Calculated properties

1. Cl5P (space group P4/nmm), (1 1 1) surface plane: r2SCAN+rVV10 IP 5.89 eV
2. Co4Ni7PdH (space group P4/mmm): r2SCAN ρ 9.34 g/cm³, energy relative to competing phases 57 meV/atom, cohesive energy per atom 4.43 eV per atom, N(EF) 0.79 per eV per atom
3. Be3P4Sb2 (space group R-3m): r2SCAN+rVV10 ρ 4.13 g/cm³, energy relative to competing phases 371 meV/atom, cohesive energy per atom 3.41 eV per atom, N(EF) 0.34 per eV per atom
4. As2Se2Te (space group R3m): r2SCAN+D4 compression modulus 37 GPa